Simulation summary

[DFT-LDA] Cu3In2Sb (P4/mmm): calculated energy gap = 0.0 eV
[r2SCAN meta-GGA] FeNTi (P4/nmm), spins parallel: calculated energy gap = 0.0 eV
[HSE06 hybrid DFT] Al3N4Sc (R3m): calculated energy gap = 4.2 eV
[r2SCAN meta-GGA] Ca4AsSe2Cl (I4/mmm): calculated energy gap = 1.8 eV
[DFT-LDA] B2 AlIr (Pm-3m), +0.75% biaxial strain in the (111) plane: calculated energy gap = 0.0 eV
[HSE06 hybrid DFT] FeB-type zirconium monogermanide: calculated energy gap = 0.0 eV; vs expt.: band gap = 0 eV (metallic, no gap)
[SCAN] Al5Ni2Ti (I4/mmm): calculated energy gap = 0.0 eV
[DD-RSH-CAM] C22H12Te4 (P-1): calculated energy gap = 2.0 eV